HfSe3 [Cmcm], +0.5% biaxial strain in the (010) plane / r2SCAN+D3(BJ) / E_strain 0.492 meV atom⁻¹ / mean in-plane normal stress in the tension-positive convention 0.686 GPa